Calculated properties

Calculations on Sr3Hf on top of SiO2 with r²SCAN with HSE06 band edges (remark: a learned potential made the glass; doubtful) yield a hole barrier height of 6.28 eV. With r²SCAN with HSE06 band edges, we obtain for BaHf on top of Al2O3 (remark: a learned potential made the glass; doubtful) a hole barrier height of 5.10 eV. Calculations on Fe3In on top of Al2O3 with r²SCAN with HSE06 band edges (remark: a learned potential made the glass; doubtful) yield a hole barrier height of 4.12 eV. Calculations on Rh on top of Al2O3 with r²SCAN with HSE06 band edges (remark: a learned potential made the glass; doubtful) yield a hole barrier height of 3.47 eV. Calculations on Ru on top of ZrO2 with r²SCAN with HSE06 band edges (remark: a learned potential made the glass; doubtful) yield a hole barrier height of 3.50 eV. Calculations on a Sc2Zr2O7 gate dielectric on GaN with r²SCAN with hybrid band edges (remark: a learned potential made the glass) yield a VBO (GaN relative to Sc2Zr2O7) of 1.02 eV. With r²SCAN with HSE06 band edges, we obtain for CoRh on top of ZrO2 (remark: a learned potential made the glass; doubtful) a hole barrier height of 3.23 eV. Calculations on FeTi on top of ZrO2 with r²SCAN with HSE06 band edges (remark: a learned potential made the glass; doubtful) yield a hole barrier height of 4.14 eV.